DFT results

TM run on TiMn2S6 (C2/m), two-dimensional structure, number of layers: 2 finished: magnetization M = 0.66 μB per atom